r²SCAN gives TlBS3 in P21/c a shear modulus of elasticity of 11 GPa and an E-modulus of 29 GPa.
r²SCAN gives Ni3PtSi4 in P2_1/m, monoclinic a bulk modulus K of 184 GPa.